Computed values

SbGaAsN in I212121, No. 24 | PET-OMat-S (machine-learned potential) | volume per atom 20.3 Å³ per atom